compound & space group & system & theory & remark & result \\
\hline
ordered Mg$_{0.5}$Cd$_{0.25}$Zn$_{0.25}$O & P4/mmm, no. 123 & $\mathrm{V_{Mg}}^{×}$ defect (site 1 of 2), simulation box of 32 atoms & r2SCAN & doubtful: the moment doesn't fit the electron count, so bands are partly filled on this k-mesh & total spin magnetic moment of the cell 1.731 μB; maximum local spin moment 0.224 μB \\
HfNb2V3N6 & P3m1 & Zr substituting for Nb (site 2 of 2), 1 in 8 & r2SCAN & - & DOS within ~0.4 eV of E$_{F}$ 0.370 states/eV per atom \\
MoO$_{2}$Cl$_{2}$ & - & $\mathrm{H_{O}}$ defect (site 2 of 2) in a sheet, 1 out of 8 & PBEsol & - & substitutional energy 3.30 eV \\
BaSi$_{6}$ & Cmcm, no. 63 & $\mathrm{In_{Si}}$ defect (site 2 of 3), 1 out of 36 & HSE06 & - & DOS within ~0.4 eV of E$_{F}$ 0.233 states/eV per atom \\